Formula  Symmetry  Functional  Result
GaInGe₂Te(061) slab  C222₁, no. 20  r2SCAN+rVV10  E_surf 0.7 J/m^2
Hf₂CoLaN₄  P2/c, no. 13  r2SCAN meta-GGA  E_form -1.3 eV atom⁻¹
Au2SbSe3  C2/m  r2SCAN+rVV10  magnetization M 0.0 μB/atom
K₂TcB₂O₆  R3̄m, no. 166  r2SCAN meta-GGA  V/N 12 Å³/atom
InMn₃Cs₃AsF₉  C222, no. 21  HSE06 hybrid DFT  magnetization M 0.0 μB/atom
VNi₃O₅  P1̄, no. 2  r2SCAN+U  V/N 10 Å³/atom
SnHgSr(101̄3) slab  P6₃mc, no. 186  r2SCAN meta-GGA  E_surf 0.7 J/m^2
RuAu₂O₅  C2/m, no. 12  r2SCAN meta-GGA  mass density 8.24 g/cc; ΔE vs. competing phases 199 meV atom⁻¹; cohesion energy 3.76 eV atom⁻¹